{"compound": "Ca₆AlFeO₂", "space_group": "#225", "method": "r2SCAN meta-GGA", "density [g cm⁻³]": 2.631, "average nearest-neighbor distance ⟨dNN⟩ [Å]": 2.611, "lattice parameter a [Å]": 9.645, "average distance from Al to its 12 nearest neighbors [Å]": 3.410, "average distance from Fe to its 12 nearest neighbors [Å]": 3.410}
{"compound": "Zr₅RuFe₄(101) surface", "space_group": "#123", "system": "9.3 Å thick film", "method": "DFT (PBEsol)", "net magnetic moment μ [Bohr magnetons per atom]": 0.4}
{"compound": "MgYAl₄(101̄0) surface", "space_group": "#164", "system": "4.8 Å thick film", "method": "HSEsol", "remark": "doubtful: it includes the strain energy of another functional's geometry", "surface formation energy [J m⁻²]": 1.1}
{"compound": "NiIn₂Te₄", "space_group": "#82", "system": "neutral tellurium on the indium site (site 1 of 2), 35-atom supercell, referenced to the pure elements", "method": "DFT (PBEsol)", "energy of formation [eV]": 1.2}
{"compound": "SrIr₄Ga₂Ge₄", "system": "(001) slab, slab thickness of about 9 Å, indexed in the ordered cell, Ge atoms nearest the surface replaced with Sn", "method": "HSE06 hybrid DFT", "remark": "doubtful: this k-mesh is coarse for a metal", "work function φ [eV]": 4.8}
{"compound": "YFe₂GeP(100) surface", "space_group": "#107", "system": "5.8 Å thick film", "method": "DFT-LDA", "remark": "doubtful", "surface formation energy [J m⁻²]": 2.5}
{"compound": "TiIn3", "space_group": "I4/mmm", "system": "neutral C interstitial, 36-atom cell, Ti-rich", "method": "r2SCAN+SOC", "remark": "doubtful: it includes the strain energy of another functional's geometry", "energy of formation [eV]": 1.1}
{"compound": "Mg2Sc2MnS6", "space_group": "C2/m", "system": "(110) surface, 15.7 Å film", "method": "HSE06 hybrid DFT", "maximum spin magnetic moment on a single atom [μB]": 4.534}
{"compound": "LaRhGe", "space_group": "P63/mmc", "system": "(11-20) surface, 4.2 Å film", "method": "r2SCAN meta-GGA", "work function φ [eV]": 3.7}
{"compound": "VMoC", "space_group": "#29", "system": "phosphorus substitutional on carbon, 1 out of 8", "method": "r2SCAN meta-GGA", "lattice parameter a [Å]": 5.978, "unit-cell edge length b [Å]": 4.623, "lattice parameter c [Å]": 5.220, "⟨dNN⟩ (dopant site, 6-fold coordination) [Å]": 2.268, "volumetric strain based on volume per atom [%]": 3.769}
{"compound": "Cu2InAlTe4", "space_group": "I-4", "method": "r2SCAN-L", "remark": "doubtful: it includes the strain energy of another functional's geometry", "E_form [eV/atom]": -0.4}
{"compound": "Ti₂Pd", "system": "(101) slab, t ≈ 12 Å, outermost Ti atoms replaced with Mg", "method": "optPBE-vdW", "electronic density of states near the Fermi level (within about 0.2 eV) [states/eV per atom]": 0.883}
{"compound": "potassium tetrafluoromanganate(III)", "space_group": "#14", "system": "(010)-oriented surface, 7.7 Å thick film", "method": "PBEsol+U", "net magnetic moment μ [Bohr magnetons per atom]": 0.7}
{"compound": "NaSrCuF₆", "space_group": "#149", "method": "PBEsol+U+D3(BJ)", "maximum spin magnetic moment on a single atom [μB]": 1.128}
{"compound": "SnSiO3", "space_group": "Cmcm", "method": "HSE06+D3(BJ)", "remark": "doubtful: the gap is so narrow that the bands may be crossed or inverted", "calculated bandgap [eV]": 0.1}
{"compound": "URuGa(101̄0) surface", "space_group": "#189", "system": "17.4 Å thick film", "method": "r2SCAN meta-GGA", "electronic density of states near the Fermi level (within about 0.2 eV) [states/eV per atom]": 0.994, "spin polarisation near the Fermi level [%]": 24.92, "maximum spin magnetic moment on a single atom [μB]": 2.163}
{"compound": "CsTiSeS2", "space_group": "P-1", "system": "(100) surface, 21.5 Å film", "method": "r2SCAN meta-GGA", "ionisation energy [eV]": 5.2}
{"compound": "hexagonal magnesium boron nitride", "system": "germanium substitutional on magnesium (4-fold site), 1 out of 24", "method": "optB86b-vdW", "calculated width of the largest electronic gap close to EF [eV]": 0.578, "calculated E_gap (HOMO-LUMO) [eV]": 0.578}
{"compound": "Au₂Zn₃(100) surface", "space_group": "#43", "system": "4.6 Å thick film", "method": "AM05", "electronic density of states near the Fermi level (within about 0.2 eV) [states/eV per atom]": 0.363}
{"compound": "ordered Sc₃Hf₀.₅Zr₀.₅", "space_group": "#25", "method": "r2SCAN+rVV10", "remark": "doubtful: it includes the strain energy of another functional's geometry", "E_form [eV/atom]": 0.0}
{"compound": "Ti2MoAu", "space_group": "Fm-3m", "system": "(110) surface, 11.1 Å film", "method": "EAM (force field)", "surface formation energy [J m⁻²]": 1.3}
{"compound": "PtAu4Ag", "space_group": "Cmc21", "method": "DFT (PBEsol)", "volume per atom [Å3/atom]": 17}
{"compound": "RbKPb2I6", "space_group": "R3", "system": "Te substituting for I (site 1 of 2), 1 in 18", "method": "PBEsol+D3(BJ)", "calculated width of the largest electronic gap close to EF [eV]": 1.690, "calculated E_gap (HOMO-LUMO) [eV]": 0.047}
{"compound": "ordered ZnSe₀.₁₂₅Te₀.₈₇₅", "space_group": "#8", "system": "neutral vacant tellurium site (site 4 of 5), 32-atom supercell, referenced to the pure elements", "method": "HSE06 hybrid DFT", "remark": "doubtful: it includes the strain energy of another functional's geometry", "energy of formation [eV]": 3.2}